Calculated properties

## gas-phase reaction cyclo[CH2CH2CHCHCHCHCHCH] → cyclo[CH2CHCHCHCHCHCHCH] + H
ωB97M-V//PBE0-D3(BJ) results
ΔrH(298 K): 241.5 kJ/mol

## amorphous oxide of Ga and Zn in the atomic ratio 2:1, Ga atom (bonded to 4 O; 3.10 Å from the defect) at interstitial H (charge -1; as H on metal; nearest metals Zn at 1.7 Å, Zn at 1.7 Å, Ga at 2.5 Å, Ga at 3.1 Å and Ga at 3.3 Å)
r2SCAN results
remark: not checked against measurements; a learned potential made the glass; usually not the lowest form at this charge; includes a lasting rearrangement of the glass; without the cell's charged background, about 0.2 eV higher per unit of positive charge; with the core hole its sign may differ
initial-state contribution to the Ga 1s binding energy shift from the average over Ga atoms in the defect-free film: 0.06 eV
defect-induced initial-state shift in the Ga 1s binding energy of the same atom: -0.28 eV

## hydrogen-terminated germanium (110) with one Ge-H bond per top-layer atom, etch step (*Ge)(*GeH)2Ge(NH2) + H2O(g) → (*Ge)(*GeH)Ge(NH2)(OH) + *GeH2 (H2O breaking the Ge-Ge chain bond), 1.36 nm² cell
rev-vdW-DF2//r2SCAN+rVV10 results
remark: r2SCAN+rVV10 missed its lab check on barriers
reaction barrier measured from the adsorbed initial state: 2.20 eV
energy of the transition state with respect to the infinitely separated reactants: 1.85 eV
energy barrier for the reverse reaction: 0.81 eV

## SiF₂CH₃_ads on platinum (111)
rev-vdW-DF2 results
shortest adsorbate-to-substrate Si–Pt bond distance: 2.31 Å
C–H bond distance in the adsorbate: 1.10 Å
C–Si bond distance in the adsorbate: 1.86 Å
Si–F bond distance in the adsorbate: 1.61 Å

## hexagonal molybdenum monocarbide in P6̄m2, #187, Fe in an interstitial position
PBEsol on r2SCAN geometries results
remark: not checked against measurements
heat of solution of Fe from bulk iron: 5.46 eV

## reaction Ru(Me-amd)2(CO)2* → Ru(Me-amd)(CO)2* + Me-amd* on Al-terminated RuAl(100) precovered with 1.9 Me-amd per nm², 1.61 nm² cell, Me-amd: N,N'-dimethylacetamidinate
harmonic transition-state theory on optB88-vdW//rev-vdW-DF2 results
remark: the same calculation in rev-vdW-DF2 missed its lab check on clean surfaces' barriers; DFT didn't follow the whole path; may be too fast, as any rise to the separated fragments isn't counted
log10 of the rate constant of the forward reaction in s⁻¹ at 200 °C: 6.0
log10 of the rate constant of the forward reaction in s⁻¹ at 300 °C: 7.2
log10 of the rate constant of the forward reaction in s⁻¹ at 400 °C: 8.0

## β-Si₃N₄ (0001) facet functionalized with NH₂ at 6.0/nm² and NH at 6.0/nm², C atom (in C2H7NSi; bonded to 3 H and N; one of 2 alike) of the adsorbed product of the step N-SiH(NMe2)2* + H → N-SiH(NMe2)* + HNMe2 (earlier: SiH(NMe2)3 binds at N-H and loses NMe2 as HNMe2), coverage 0.67 per nm²
r2SCAN ΔSCF on r2SCAN+rVV10 geometries results
remark: its lab check passed, but had no case like this; the product may have lower forms
C 1s BE (vs. E_vac of the adsorbate-free surface, one-point calibration to experiment): 290.07 eV

## gaseous CF2BrCF2Br, name: 1,2-dibromotetrafluoroethane
binary-encounter-Bethe (BEB) theory on G0W0 levels//ωB97X-D3(BJ) results
remark: not checked against measurements
E(σ_max) for electron-impact ionization: 88 eV

## near-interface O vacancy with added NH, for a-SiO₂ on a-InGaZnO₄, 0.3 Å into the amorphous SiO2 from interface 1
r2SCAN results
remark: one site in one model; the passivant doesn't stay bonded at the defect; this method missed its lab check
O-H bond distance, charge state +2: 0.993 Å
harmonic O-H stretch frequency at charge +2: 3181 cm⁻¹
anharmonic oxygen-hydrogen stretching wavenumber, charge +2: 2828 cm⁻¹
harmonic O–D stretching frequency, charge state +2: 2316 cm⁻¹
anharmonic O-D stretching frequency, charge state +2: 2132 cm⁻¹

## monoclinic ordered Ga₀.₁₂₅Al₀.₈₇₅N in Cm, #8, Ar in an interstitial position, an ordered alloy
r2SCAN with HSE06 band edges results
remark: the carriers may be the host's own; a lower state may be missing; the guest may have taken a host atom's site; an unsure finite-size correction; a charge may not be stable; the host's gap may be too narrow
triple donor level (2+/3+) above Ev: 0.91 eV
triple donor level (2+/3+) below Ec: 4.32 eV

## (001)-oriented polar orthorhombic Hf₀.₅Zr₀.₅O₂ (space group Pca2_1) between short-circuited titanium-terminated TiN(111) electrodes, 8 cation planes thick, ordered alloy, rock-salt TiN strained to fit the film, abrupt single-domain model, polarization counted from cubic fluorite, with W in place of the metal of the electrode's first plane at its top interface, polarized toward the top interface, planes counted from the interface that the polarization points away from
r2SCAN+rVV10 results
remark: not checked against measurements
DOS at the Fermi level in cation layer 7: 0.0036 per eV per cation
DOS at the Fermi level in cation layer 8: 0.065 per eV per cation

## the reaction CH3* → CH2* + H* on Si-terminated PtSi(011) (axes b < a < c) precovered with 15.8 Si per nm², 1.58 nm² cell
RPBE//rev-vdW-DF2 results
remark: the surface itself rearranges; the layer rearranges into a lower form than its reference; the barrier may be too high, as the path starts above the reactants' lowest state; the search may have missed a lower arrangement of the layer
forward activation barrier from the adsorbed reactant: 2.35 eV